Simulation summary

formula & space group & system & method & remark & result \\
\hline
Ti₃Zn₂In₂ & Cmmm & - & r²SCAN & - & B0 103 GPa \\
Ca₁₀AlTi₈NbSi₁₀O₅₀ & P-1 & - & r2SCAN+U & - & formation energy per atom -3.36 eV per atom \\
ZrFe₂Si₂ & I4/mmm & element: Fe & r²SCAN & - & site-to-site spread in ⁵⁷Fe isomer shift (δ_max − δ_min) 0.00 mm/s; line separation of the ⁵⁷Fe quadrupole doublet 0.25 mm/s \\
HfTi₆N₇ & R-3 & - & r²SCAN & - & average volume per atom 9.8 Å³ per atom \\
Zr₄SiC₃ & P6₃/mmc & oxygen in an interstitial position (Oᵢ) & r²SCAN & with the framework broken & binding energy of an extra oxygen atom to the host lattice 3.61 eV \\
Ag₈Mg₁₅HgGa₈Te₃₂ (101) & I-4 & - & r²SCAN & - & E_surf 0.38 J/m^2 \\
MoGeSi & I4mm & - & r²SCAN & - & average volume per atom 14.2 Å³ per atom \\
HfZr₂Rh₃ & Cmcm & - & r2SCAN+rVV10 & - & mass density 10.49 g/cm³; energy above the lowest-energy combination of other phases 48 meV atom⁻¹; crystal binding energy relative to isolated atoms 6.88 eV per atom; D(EF) 0.64 per eV per atom \\